Computed values

- In5RbTe8 (space group No. 119): r2SCAN+rVV10 calculated density 5.28 g/cm³, E_compound − E_competing phases 25 meV/atom, E_coh per atom 2.95 eV per atom
- N4OTi4 (130) surface (space group No. 87): r2SCAN surface energy per unit area 1.3 J m-2